Computed values

Task: estimate the DFT-PBEsol result for H6PdSr (R-3m, No. 166) (ε_[0001] = -2.25%, uniaxial).
Answer: static dielectric constant κ 14.1

Q: What does DFT-PBEsol give for ordered K0.25Na1.75Se (P-43m, No. 215)?
A: The static dielectric constant κ is 7.7.

Q: What does DFT-PBEsol give for Ga3AlPAs3 (Pmm2) (+1.5% uniaxial strain along [010]) (remark: doubtful)?
A: The static dielectric constant κ is 14.1.

Q: What does DFT-PBEsol give for Cs6Te2SeS (P3)?
A: The static dielectric constant κ is 8.0.